compound	space group	case	functional	result	experimental value
TiV2S4	C2/m	-	DFT (PBEsol)	ρ 4.35 g/cm^3; DOS at the Fermi level 0.55 per eV per atom	-
MnSO4	Fdd2, no. 43	-	r2SCAN+U	ρ 3.17 g/cm^3	MnSO4 (α, Cmcm): density = 3.46 g/cm³ (X-ray density, from lattice constants)
MgNi	Pm-3m, no. 221	NM calculation	DFT (r2SCAN)	ρ 5.04 g/cm^3; crystal binding energy relative to isolated atoms 3.27 eV per atom; DOS at the Fermi level 0.72 per eV per atom	-
Bi2NiHfO6	R3, no. 146	-	DFT (r2SCAN)	ρ 9.36 g/cm^3; decomposition energy (negative if stable) 70 meV atom⁻¹; crystal binding energy relative to isolated atoms 5.21 eV per atom	-